Compound; Space group; Case; Theory; Remark; Surface formation energy [J/m^2]
Sc3Pd7; C2/m; (100) surface, 14.1 Å film; WC; doubtful: it includes the strain energy of another functional's geometry; 1.68
SnAg4Sb (110); No. 123; 10.5 Å film; PET-OMat-S (machine-learned potential); -; 0.30
Nb2Hf2C3 (001); No. 12; 16.0 Å film; rev-vdW-DF2; doubtful: it includes the strain energy of another functional's geometry; 2.57
Fe4YAs2 (100); No. 136; 10.7 Å film; HISS; doubtful: it includes the strain energy of another functional's geometry; 1.43
IrBaAs2 (001); No. 63; 9.0 Å film; SOGGA; doubtful: it includes the strain energy of another functional's geometry; 0.85
Zn6MnMg (010); No. 38; 4.1 Å film; PET-OMat-S (machine-learned potential); -; 0.93
Co4LaCaAs4 (101); No. 123; 14.8 Å film; PBEsol; -; 1.20
SnSrS2 (010); No. 8; 5.9 Å film; MACE-MPA-0 (machine-learned potential); -; 0.19
HfSnGe2O8; Imm2; (100) surface, 9.8 Å film; SG4; doubtful: it includes the strain energy of another functional's geometry; 0.94
Ag3Cu2; R-3m; (10-11) surface, 12.0 Å film; PBEsol; -; 1.20
Ca2Rh; I4/mcm; (101) surface, 4.6 Å film; HSE06; doubtful: it includes the strain energy of another functional's geometry; 0.67
rubidium difluoroiodate (100); No. 29; 4.2 Å film; PBEsol; -; 0.15
NbZr3C2N2 (11-20); No. 166; 4.8 Å film; HSE06; doubtful: it includes the strain energy of another functional's geometry; 3.28
Pt2MoSiGe2 (010); No. 26; 9.3 Å film; mBEEF; doubtful: it includes the strain energy of another functional's geometry; 2.43
bismuth indate (100); No. 33; 11.9 Å film; r²SCAN; -; 0.92
Ni2YSb2 (100); No. 129; 8.7 Å film; HSE06; doubtful: it includes the strain energy of another functional's geometry; 0.85